Simulation summary

- MgRh6GeAs3 (P-6m2): DFT (r2SCAN) density of states at the Fermi level 0.45 per eV per atom
- tin antimonide (Sn$_3$Sb$_4$) (P$\bar{4}$3m, No. 215), Mössbauer signal from 121Sb nuclei: r²SCAN+rVV10 isomer shift at Sb nuclei (InSb standard) -2.16 mm/s, nuclear quadrupole coupling constant of antimony 3.33 mm/s, electric field gradient (EFG) V$_{zz}$ at antimony nuclei -7.61 ×10²¹ V/m², asymmetry parameter of the electric field gradient at Sb 0.00
- intermetallic Zr$_6$TiRh$_5$ (Immm, No. 71): DFT (r2SCAN) net magnetization 0.22 μB/atom
- cesium potassium cobalt iodide (CsKCoI$_4$) (P2$_1$/m, No. 11): r²SCAN+U+rVV10 net magnetization 0.00 μB/atom